According to DFT-LDA, VPd5Cu4 (No. 123) (remark: doubtful: it includes the strain energy of another functional's geometry) has an E_f of -0.1 eV per atom. According to DFT-LDA, MgCuPI (No. 25) (remark: doubtful: it includes the strain energy of another functional's geometry) has an E_f of -0.3 eV per atom.